First-principles data

We ran PBEsol on HSE06 geometries on a vanadium-for-boron substitution in zinc-blende BN (charge -1, spin 3/2, about C3v symmetry, nucleus: B with 4 N at 1.50 to 1.59 Å, 2.57 Å from the atom with the most spin, mean of 3 alike) and found that its a_iso(¹¹B) is 3.60 MHz, its b(¹¹B) (A∥ = a + 2b) is 1.21 MHz and its N↑ − N↓ in the atom's Voronoi cell is 0.019 electrons.